Within N12, ScPdCu (space group Cmcm) is found to have a volume of 16.1 Å^3/atom.
Within r2SCAN meta-GGA, H2Pb2SOI2 (space group Cm) is found to have a CBM effective mass of 0.37 m_e.